DFT results

Within linear response in r2SCAN, Sc2Ni3Be (space group P63/mmc, #194) is found to have an EPC constant λ of 0.34.
Sr4Zr3TiO12 (space group P-1, #2) was studied in HSE, where its calculated bandgap equals 4.3 eV.
ZnInGaTe4 (space group I-4, #82) was studied in r2SCANh, where its ΔEf equals -0.5 eV/atom.
Within ensemble Monte Carlo (on r2SCAN's valleys corrected by HSE06), LuAuO2 (space group R-3m, #166) (bands: hse06, direction: slowest, kelvin: 300, field: 300, length: 50) is found to have an electron peak velocity v_peak (slowest direction) of 0.91 10⁷ cm/s, a field E at which electron vd reaches 90% of v_peak (slowest direction) of 300 kV/cm, a decline in electron drift velocity from its maximum on doubling the field, in the direction of slowest transport of 12 %, an electron drift velocity vd at an electric field of 300 kV/cm (slowest direction) of 0.82 10⁷ cm/s, an average electron energy at 300 kV/cm along the slowest direction of 0.091 eV and a slowest-direction average velocity of electrons over the first 50 nm travelled at F = 300 kV/cm of 0.809 10⁷ cm/s.
Within Boltzmann equation in r2SCAN, Zn3In2Se6 (space group R3, #146) is found to have an off-diagonal fraction κOD/κL at 300 K (BTE, r2SCAN) of 2.12 %, a max-to-min anisotropy ratio of the phonon thermal conductivity at 300 K from r²SCAN BTE calculations of 1.05, a smallest principal value of the lattice thermal conductivity tensor at 300 K from the Boltzmann transport equation with r²SCAN of 4.18 W/mK, an average phonon linewidth-to-frequency ratio at 300 K from the Boltzmann transport equation with r2SCAN of 1.39 % and an average κL at 300 K (BTE, r2SCAN) of 4.24 W/mK.
Within r²SCAN, ZrGe2 (space group Cmcm, #63) is found to have a ρ(300 K) for 8 nm × 8 nm wire (r2SCAN, SOC-corrected where applicable) of 41.1 uOhm cm, a Drude relaxation time at 300 K (r2SCAN, with any spin-orbit correction) of 14.3 fs, a phonon-limited resistivity at 77 K from the Ziman formula (r2SCAN, including any spin-orbit correction) of 3.52 uOhm cm, a r²SCAN intraband plasma frequency with spin-orbit coupling correction, if any of 3.57 eV, a relative increase in electron-phonon resistivity with temperature at 300 K in r²SCAN (spin-orbit correction included, if any) of 0.371 % per K and a resistivity anisotropy ρ_max/ρ_min (r2SCAN, with any spin-orbit correction) of 3.80.
Within Boltzmann equation in PET-MAD, on a structure that the potential relaxed and DFT didn't, MgSiN2 (space group Pna21) (temperature: 300) is found to have a coherence fraction κC/κL at 300 K (MLIP, BTE) of 1.00 %, a relative contribution of four-phonon processes to the scattering of heat-carrying modes at 300 K, from the Boltzmann transport equation with a machine-learned potential of 2.0 %, a mean free path above which phonons carry half of the heat at 300 K (Boltzmann transport, machine-learned potential) of 179.9 nm, a lattice thermal conductivity κa at 300 K (Boltzmann transport, ML potential) of 46.28 W/mK, a BTE-calculated LTC along the b axis at 300 K using a machine-learning force field (MLFF) of 49.79 W/mK and a c-axis κ_lat at 300 K from Boltzmann transport with a machine-learned force field of 49.56 W/mK.
Within r²SCAN, Ta6Co16Si7 (space group Fm-3m) is found to have a bulk modulus K of 244 GPa.